First-principles data

With r²SCAN, we obtain for rhombohedral RbSnF₃ (No. 161) a calculated band gap Eg of 4.32 eV.

With HSE06, we obtain for trigonal Tl₃In₃TeS₂ (No. 157) a calculated band gap Eg of 0.68 eV.

Calculations on MgGa2P4 (I-42m) with r2SCAN+rVV10 yield a calculated band gap Eg of 0.07 eV.

Calculations on tetragonal Ba₂CrS₂Br₂ (No. 139) with HSE06 yield a calculated band gap Eg of 2.71 eV.